Sn3S4Se2 (space group C2/m) by LDA => direction-averaged hole mass mh (harmonic mean) 0.520 m_0, Hill shear modulus 23.48 GPa, polycrystalline Young's modulus (Hill) 58.73 GPa, ν_VRH 0.250